Calculated properties

## In-Zn-O in the amorphous phase (In:Zn at. ratio 1:5), Zn atom (neighbours O at 1.94, 2.01, 2.08 and 2.10 Å; nearest metal Zn at 2.89 Å; 5.36 Å from the defect) at an O vacancy holding one H (charge 0; as H on metal; the missing O was bonded to 3 In; nearest metals In at 2.1 Å, In at 2.2 Å, In at 2.8 Å, In at 3.5 Å and Zn at 3.6 Å)
LAK on r2SCAN geometries results
remark: not checked against measurements; a learned potential made the glass; it may ionize in a larger cell; the isotropic part lacks core polarization; this form is never the stable one in HSE06
isotropic ⁶⁷Zn hyperfine coupling: 12.2 MHz
principal ⁶⁷Zn hyperfine value (smallest in size): 11.4 MHz
principal ⁶⁷Zn hyperfine value (middle in size): 12.0 MHz
principal ⁶⁷Zn hyperfine value (largest in size): 13.2 MHz